Calculations on interstitial O in amorphous In-Zn oxide (In:Zn = 5:1) (at a site where it rests at charge 0 as a peroxide ion, with O bonded to In at 2.19 Å, In at 2.26 Å, In at 2.37 Å, and O bonded to In at 2.18 Å, Zn at 2.20 Å, In at 2.23 Å, Fermi level at the conduction band minimum, against ½O2) with HSE06 (relaxed in HSE06) (remark: a learned potential made the glass; not checked against measurements, and a related check on crystals missed; one site in one model; a lower form of another sort isn't counted) yield a formation energy at charge -1 of 0.51 eV.